DFT results

- Mg₃Pd₂Ga (Fd-3m): r2SCAN meta-GGA unscreened plasma energy of free electrons 4.80 eV, lowest plasmon 11.53 eV, plasmonic quality −ε1/ε2 at 633 nm 0.46, sunlight absorbed by an opaque piece 31 %, daylight through a 10 nm film 23 %, mean interband ε2 from 800 to 2500 nm 35
- fluorite-type ScH₂ (Fm-3m): r2SCAN meta-GGA unscreened plasma energy of free electrons 4.84 eV, lowest plasmon 1.39 eV, interband onset 1.47 eV, width of clear window above plasmon 0.08 eV, sunlight absorbed by an opaque piece 53 %, daylight through a 10 nm film 42 %
- NdCu₄Au (F-43m): r2SCAN meta-GGA unscreened plasma energy of free electrons 3.28 eV, lowest plasmon 10.99 eV, sunlight absorbed by an opaque piece 40 %, daylight through a 10 nm film 21 %, mean interband ε2 from 800 to 2500 nm 41
- Co₃Pd (I4/mmm): r2SCAN meta-GGA unscreened plasma energy of free electrons 6.71 eV, least unscreened plasma energy over polarisations 6.63 eV, plasmonic quality −ε1/ε2 at 633 nm 0.48, sunlight absorbed by an opaque piece 29 %, daylight through a 10 nm film 20 %, width of hyperbolic range 0.00 eV
- LaBi₂Cu₂O₄Se₂ (I4/mmm): r2SCAN+rVV10 unscreened plasma energy of free electrons 1.82 eV, least unscreened plasma energy over polarisations 0.23 eV, lowest plasmon 1.06 eV, width of clear window above plasmon 0.79 eV, sunlight absorbed by an opaque piece 72 %, daylight through a 10 nm film 66 %
- Ba₂PtAgN (P4/mmm): r2SCAN+rVV10 unscreened plasma energy of free electrons 3.75 eV, least unscreened plasma energy over polarisations 3.24 eV, lowest plasmon 10.11 eV, plasmonic quality −ε1/ε2 at 633 nm 0.04, sunlight absorbed by an opaque piece 53 %, daylight through a 10 nm film 53 %
- TiV₂B₆ (P6/mmm): r2SCAN meta-GGA unscreened plasma energy of free electrons 5.42 eV, least unscreened plasma energy over polarisations 5.19 eV, lowest plasmon 11.55 eV, sunlight absorbed by an opaque piece 40 %, daylight through a 10 nm film 24 %, width of hyperbolic range 0.00 eV
- SrMgZn (P2₁/c): r2SCAN meta-GGA unscreened plasma energy of free electrons 3.27 eV, least unscreened plasma energy over polarisations 2.68 eV, lowest plasmon 9.77 eV, plasmonic quality −ε1/ε2 at 633 nm 1.3, sunlight absorbed by an opaque piece 27 %, daylight through a 10 nm film 39 %
- SrPtGa (Pnma): r2SCAN meta-GGA unscreened plasma energy of free electrons 3.73 eV, least unscreened plasma energy over polarisations 3.40 eV, lowest plasmon 12.14 eV, sunlight absorbed by an opaque piece 43 %, daylight through a 10 nm film 31 %, width of hyperbolic range 0.00 eV
- Hf₂Ir₆B (Fm-3m): r2SCAN meta-GGA unscreened plasma energy of free electrons 4.37 eV, sunlight absorbed by an opaque piece 49 %, daylight through a 10 nm film 22 %, mean interband ε2 from 800 to 2500 nm 20
- CdBi₂ (I4/mmm): r2SCAN+rVV10 unscreened plasma energy of free electrons 7.00 eV, least unscreened plasma energy over polarisations 6.12 eV, lowest plasmon 11.30 eV, plasmonic quality −ε1/ε2 at 633 nm 0.98, sunlight absorbed by an opaque piece 25 %, daylight through a 10 nm film 27 %
- Zr₃PdC (Cmcm): r2SCAN meta-GGA unscreened plasma energy of free electrons 2.76 eV, least unscreened plasma energy over polarisations 2.22 eV, lowest plasmon 6.83 eV, plasmonic quality −ε1/ε2 at 633 nm 0.13, sunlight absorbed by an opaque piece 44 %, daylight through a 10 nm film 31 %
- Ca₆Bi₂NS (Fm-3m): r2SCAN+rVV10 unscreened plasma energy of free electrons 2.71 eV, lowest plasmon 9.30 eV, sunlight absorbed by an opaque piece 68 %, daylight through a 10 nm film 68 %, mean interband ε2 from 800 to 2500 nm 4.8
- Zr₆MnSe₂ (P-62m): r2SCAN meta-GGA unscreened plasma energy of free electrons 2.64 eV, least unscreened plasma energy over polarisations 1.85 eV, lowest plasmon 11.73 eV, sunlight absorbed by an opaque piece 41 %, daylight through a 10 nm film 20 %, width of hyperbolic range 0.00 eV
- Nb₁₁W₅ (Pm-3m): r2SCAN meta-GGA unscreened plasma energy of free electrons 7.81 eV, lowest plasmon 11.82 eV, plasmonic quality −ε1/ε2 at 633 nm 0.13, sunlight absorbed by an opaque piece 32 %, daylight through a 10 nm film 20 %, mean interband ε2 from 800 to 2500 nm 18
- Sc₆Ge₂PSe₃ (C2/m): r2SCAN meta-GGA unscreened plasma energy of free electrons 3.22 eV, least unscreened plasma energy over polarisations 2.99 eV, lowest plasmon 17.68 eV, interband onset 0.49 eV, sunlight absorbed by an opaque piece 59 %, daylight through a 10 nm film 38 %